Computed values

DD-PBE0 on HSE06 geometries predicts that Si on Zr's site next to Si on Zr's site in monoclinic ZrO2 in P21/c (charge -1, spin 1/2, about C1 symmetry, nucleus: Zr with 7 O at 2.03 to 2.31 Å, 5.79 Å from the atom with the most spin) (remark: hardly checked against measurements for such a metal; this charge is never the stable one; the orbital term is left out, and may be large; the isotropic part lacks core polarization) has an axial hyperfine parameter b of ⁹¹Zr (defined by A∥ = a + 2b) of 0.59 MHz.